Computed values

With harmonic transition-state theory on RPBE//rev-vdW-DF2, we obtain for the reaction AlH3(N(CH3)3)* → AlH2(N(CH3)3)* + H* on Rh(111) precovered with 1.9 acac per nm² (1.57 nm² cell, acac: acetylacetonate) (remark: it may split as it lands; may be too fast, as any rise to the separated fragments isn't counted) a base-10 logarithm of the forward reaction rate constant in s⁻¹ at 200 °C of 13.0, a base-10 logarithm of the forward reaction rate constant in s⁻¹ at 300 °C of 13.1 and a base-10 logarithm of the forward reaction rate constant in s⁻¹ at 400 °C of 13.1.

Calculations on the elementary reaction Mo(C6H6)2(ads) → Mo(cyclo[CCHCHCHCHCH])(C6H6)(ads) + H(ads) on Mo(321) bearing 6.6 pre-adsorbed CO per nm² (1.67 nm² cell) with harmonic transition-state theory on rev-vdW-DF2 (remark: this method missed its lab check on clean surfaces' barriers; a bond is so stretched that an adsorbate may be little more than its pieces; may be too fast, as any rise to the separated fragments isn't counted) yield a base-10 logarithm of the forward reaction rate constant in s⁻¹ at 200 °C of 6.7, a base-10 logarithm of the forward reaction rate constant in s⁻¹ at 300 °C of 7.9 and a base-10 logarithm of the forward reaction rate constant in s⁻¹ at 400 °C of 8.8.

With harmonic transition-state theory on RPBE//rev-vdW-DF2, we obtain for the reaction Ru(dmbd)(CO)3* → Ru(CO)3* + dmbd* on Ru(10-15) (dmbd: 2,3-dimethylbutadiene) (remark: it probably has a faster way to split; DFT didn't follow the whole path) a base-10 logarithm of the forward reaction rate constant in s⁻¹ at 200 °C of 7.5, a base-10 logarithm of the forward reaction rate constant in s⁻¹ at 300 °C of 8.6, a base-10 logarithm of the forward reaction rate constant in s⁻¹ at 400 °C of 9.3, a lg(k_rev/s⁻¹) at 300 °C, site-normalised, unit coverages of -4.9 and a log10 of the reaction probability per gas-surface collision at 300 °C of 0.0.

With harmonic transition-state theory on optB88-vdW//rev-vdW-DF2, we obtain for the reaction Ir(EtCp)(chd)* → Ir(chd)* + (EtCp)* on Ir(111) precovered with 5.6 CO per nm² (1.61 nm² cell, chd: 1,3-cyclohexadiene) (remark: the same calculation in rev-vdW-DF2 missed its lab check on clean surfaces' barriers; DFT didn't follow the whole path; the saddle is mainly another motion than the bond's breaking; may be too fast, as any rise to the separated fragments isn't counted) a base-10 logarithm of the forward reaction rate constant in s⁻¹ at 200 °C of 3.4, a base-10 logarithm of the forward reaction rate constant in s⁻¹ at 300 °C of 4.7 and a base-10 logarithm of the forward reaction rate constant in s⁻¹ at 400 °C of 5.6.

Calculations on the reaction Ni(Cp)* + H* → Ni* + CpH* on Ni/Si-terminated NiSi(010) (axes b < a < c) with harmonic transition-state theory on r2SCAN+rVV10//rev-vdW-DF2 (remark: the same calculation in rev-vdW-DF2 missed its lab check on barriers; the surface itself rearranges; the saddle is only one stage's, and another may be higher; DFT didn't follow the whole path) yield a log10 of the site-normalized forward rate constant in s⁻¹ at unit coverages, 200 °C of 2.5, a log10 of the site-normalized forward rate constant in s⁻¹ at unit coverages, 300 °C of 4.2, a log10 of the site-normalized forward rate constant in s⁻¹ at unit coverages, 400 °C of 5.5 and a lg(k_rev/s⁻¹) at 300 °C, site-normalised, unit coverages of 3.5.

With harmonic transition-state theory on rev-vdW-DF2, we obtain for the reaction Ni(CH2CHCH)* → Ni* + CH2CHCH* on Al-terminated NiAl(100) (remark: this method missed its lab check on barriers) a base-10 logarithm of the forward reaction rate constant in s⁻¹ at 200 °C of 8.5, a base-10 logarithm of the forward reaction rate constant in s⁻¹ at 300 °C of 9.3, a base-10 logarithm of the forward reaction rate constant in s⁻¹ at 400 °C of 9.9 and a lg(k_rev/s⁻¹) at 300 °C, site-normalised, unit coverages of 9.1.